DFT results

Q: What does HSE06 give for BiScSb2Se2Te4 (space group Pm) (remark: doubtful: it includes the strain energy of another functional's geometry)?
A: The enthalpy of mixing ΔH$_{mix}$ from the P1 end members BiSb$_3$Se$_2$Te$_4$ and BiSc$_3$Se$_2$Te$_4$ is -21.46 meV per atom.